First-principles data

At the HSE06 level, the N_O–N_O center in ordered Hf0.5Zr0.5O2 (#7) (polar orthorhombic phase, Hf and Zr in alternate (001) planes, charge +3, spin 1/2, on the O site with 2 Hf and 1 Zr at a mean 2.11 Å and the O site with 2 Hf and 2 Zr at a mean 2.19 Å, about C1 symmetry, nucleus: N with 1 N at 1.17 Å, 1 Hf at 2.21 Å and 1 Zr at 2.26 Å, part of the defect, 1.17 Å from the atom with the most spin) shows a ¹⁴N HFC principal value Aii (lowest in magnitude) of -17.5 MHz, a ¹⁴N A-tensor eigenvalue of intermediate magnitude of -20.4 MHz, a principal ¹⁴N hyperfine coupling constant of largest magnitude of 37.1 MHz and a core-polarization contribution to the ¹⁴N isotropic hyperfine coupling constant of -16.4 MHz.

According to HSE06, a N_B center in c-BN (charge -1, spin 1/2, about Cs symmetry, nucleus: N with 4 B at 1.54 to 1.57 Å, 2.38 Å from the atom with the most spin, mean of 2 alike) has a ¹⁴N HFC principal value Aii (lowest in magnitude) of 7.15 MHz, a ¹⁴N A-tensor eigenvalue of intermediate magnitude of 7.17 MHz, a principal ¹⁴N hyperfine coupling constant of largest magnitude of 10.5 MHz and a core-polarization contribution to the ¹⁴N isotropic hyperfine coupling constant of -0.81 MHz.

According to HSE06, Ca on Al's site next to Ca on Al's site in wurtzite AlN (P63mc) (charge 0, spin 1, about C1 symmetry, nucleus: N with 2 Al at 1.84 to 1.85 Å and 2 Ca at 2.21 to 2.27 Å, with the most spin) has a ¹⁴N HFC principal value Aii (lowest in magnitude) of -8.42 MHz, a ¹⁴N A-tensor eigenvalue of intermediate magnitude of -8.80 MHz, a principal ¹⁴N hyperfine coupling constant of largest magnitude of 45.4 MHz and a core-polarization contribution to the ¹⁴N isotropic hyperfine coupling constant of -17.9 MHz.

According to HSE06, K on Ga's site in wurtzite GaN (P63mc) (charge -1, spin 1/2, about Cs symmetry, nucleus: N with 3 Ga at 1.94 to 1.96 Å and 1 K at 2.33 Å, with the most spin) has a ¹⁴N HFC principal value Aii (lowest in magnitude) of -7.55 MHz, a ¹⁴N A-tensor eigenvalue of intermediate magnitude of -7.60 MHz, a principal ¹⁴N hyperfine coupling constant of largest magnitude of 111 MHz and a core-polarization contribution to the ¹⁴N isotropic hyperfine coupling constant of -40.2 MHz.